Calculated properties

According to RPBE, palladium grain-boundary diffusion along the CSL Σ5 (210)[001] symmetric tilt boundary in face-centred cubic copper (remark: the same calculation in r2SCAN missed its lab check) has an energy barrier for migration along [001] of the pair formed by Pd on a Cu site and a Cu vacancy of 0.62 eV, an energy barrier for migration along [1-20] of the pair formed by Pd on a Cu site and a Cu vacancy of 0.68 eV, an activation energy for migration of the Pd interstitial or interstitialcy along [001] of 0.99 eV and an activation energy for migration of the Pd interstitial or interstitialcy along [1-20] of 1.27 eV.